Simulation summary

monoclinic AsSe2 (C2/m) by HSE06+D3 → shortest center-to-vertex distance in the As coordination polyhedron 2.366 Å, d_max from As to its first coordination shell 2.730 Å